Relaxed structures from a DFT study of the aqueous cleavage of the Hf-O bond of Hf(OH)3-OZr(OH)3 (a cluster model of doped or mixed HfO2) by acid hydrolysis with H3O⁺; 3 further explicit waters, hydrolysis

They can include metastable forms and fragments. Learned potentials proposed many of the starting structures.

The reactants' complex (15 H, 1 Hf, 11 O and 1 Zr atoms, charge +1, singlet), relaxed in B3LYP-D4 in a continuum of water:
28
pbc="F F F"
O 0.346 3.221 2.081
Zr -0.43 1.605 1.205
O -2.275 1.655 1.942
O 1.303 1.894 -0.228
O -0.805 -0.007 -0.227
Hf 0.309 -1.564 -1.234
O 1.052 -1.84 0.898
O -1.449 -2.825 -0.396
O 1.772 -0.21 -1.658
O 1.273 -3.293 -1.566
O -1.374 2.931 -0.483
O -0.684 -1.44 -2.97
O 0.439 0.185 2.384
H 1.147 3.748 1.96
H -3.096 2.122 1.738
H 2.109 2.318 0.103
H 0.876 -1.081 1.547
H -1.26 -3.753 -0.18
H 1.575 1.107 -0.807
H 1.695 -3.902 -0.946
H 1.967 -2.133 1.028
H 2.7 -0.454 -1.786
H -0.887 2.996 -1.321
H -2.299 2.76 -0.724
H -1.388 -2.011 -3.306
H -1.724 0.035 -0.538
H 1.037 0.401 3.113
H -1.929 -2.463 0.368
